Computed values

| Formula | System | Theory | Remark | Result |
|---|---|---|---|---|
| reaction AlH2(Me-amd)* → AlH(Me-amd)* + H* on Al/Co-terminated CoAl(110) | Me-amd: N,N'-dimethylacetamidinate | optB88-vdW//rev-vdW-DF2 | the same calculation in rev-vdW-DF2 missed its lab check | activation barrier from the adsorbed reactant 0.04 eV; energy of the transition state relative to the gas-phase reactant -3.54 eV |
| reaction Al(hfac)(CH3)* → Al(hfac)* + CH3* on Cu(111) | hfac: hexafluoroacetylacetonate | rev-vdW-DF2 | this method missed its lab check | activation barrier from the adsorbed reactant 0.91 eV |
| bond scission of adsorbed BH₂F that gives BHF* and H* on rhodium (111) | - | optB88-vdW//rev-vdW-DF2 | the same calculation in rev-vdW-DF2 missed its lab check; the path may rise further; only an estimate, as no saddle converged; further bonds break past the saddle | activation barrier from the adsorbed reactant 0.00 eV; energy of the transition state relative to the gas-phase reactant -0.15 eV |
| SiHCH₃* → CH₃* + SiH* on Si-terminated PtSi(011) (b < a < c) | - | r²SCAN+rVV10//rev-vdW-DF2 | the same calculation in rev-vdW-DF2 missed its lab check; a stray imaginary mode, so a lower structure may lie near | activation barrier from the adsorbed reactant 1.10 eV |
| dissociation of adsorbed CH₃CH₂CHC into adsorbed CH₃CHCHC and H on Ni/Si-terminated NiSi(010) (b < a < c setting) | - | r²SCAN+rVV10//rev-vdW-DF2 | the same calculation in rev-vdW-DF2 missed its lab check | activation barrier from the adsorbed reactant 0.78 eV |
| the reaction CHNH* → CNH* + H* on Mo(110) | - | rev-vdW-DF2 | this method missed its lab check | activation barrier from the adsorbed reactant 1.13 eV |
| reaction SiF* → F* + Si* on Si-terminated MnP-type RhSi(011) (axes b < a < c) | - | optB88-vdW//rev-vdW-DF2 | the same calculation in rev-vdW-DF2 missed its lab check | activation barrier from the adsorbed reactant 0.56 eV |
| bond scission of adsorbed CH₃CH(CH₃)NCH₂ that gives CH₃CH(CH₃)NCH* and H* on nickel (111) | - | optB88-vdW//rev-vdW-DF2 | the same calculation in rev-vdW-DF2 missed its lab check | activation barrier from the adsorbed reactant 0.32 eV; energy of the transition state relative to the gas-phase reactant -1.17 eV |
| the reaction AlHF2* → AlHF* + F* on Al-terminated Al3Ta(110) | - | optB88-vdW//rev-vdW-DF2 | the same calculation in rev-vdW-DF2 missed its lab check; the top lies below the separated reactants or products | activation barrier from the adsorbed reactant 0.69 eV; energy of the transition state relative to the gas-phase reactant -1.40 eV |
| the reaction CHNH* → HCN* + H* on Al/Sc-terminated Al3Sc(111) | - | RPBE//rev-vdW-DF2 | - | activation barrier from the adsorbed reactant 1.23 eV |
| the reaction Co(CH2CHCH2)(CO)3* → Co(CO)3* + CH2CHCH2* on Co/Si-terminated CoSi(100) | - | optB88-vdW//rev-vdW-DF2 | the same calculation in rev-vdW-DF2 missed its lab check | activation barrier from the adsorbed reactant 1.11 eV; energy of the transition state relative to the gas-phase reactant -0.83 eV |
| SiCl₂OCH(CH₃)₂(a) → SiClOCH(CH₃)₂(a) + Cl(a) on the Si-terminated (111) face of TiSi₂, Strukturbericht C54 | - | r²SCAN+rVV10//rev-vdW-DF2 | the same calculation in rev-vdW-DF2 missed its lab check | activation barrier from the adsorbed reactant 0.45 eV |
| the reaction Al(hfac)(CH3)* → Al(CH3)* + hfac* on Ru(0001) | hfac: hexafluoroacetylacetonate | optB88-vdW//rev-vdW-DF2 | the same calculation in rev-vdW-DF2 missed its lab check | activation barrier from the adsorbed reactant 1.26 eV |
| reaction Rh(acac)(CO)2* → Rh(CH3C(O)CC(CH3)O)(CO)2* + H* on Al/Rh-terminated RhAl(110) | acac: acetylacetonate | r²SCAN+rVV10//rev-vdW-DF2 | the same calculation in rev-vdW-DF2 missed its lab check; further bonds break past the saddle | activation barrier from the adsorbed reactant 0.48 eV; energy of the transition state relative to the gas-phase reactant -2.73 eV |
| bond scission of adsorbed NH₂N that gives NH₂* and N* on iridium (211) | - | optB88-vdW//rev-vdW-DF2 | the same calculation in rev-vdW-DF2 missed its lab check | activation barrier from the adsorbed reactant 0.57 eV |
| surface reaction CH₂OH_ads → CH₂_ads + OH_ads on Al₃Ti(110), Al termination | - | optB88-vdW//rev-vdW-DF2 | the same calculation in rev-vdW-DF2 missed its lab check | activation barrier from the adsorbed reactant 0.59 eV |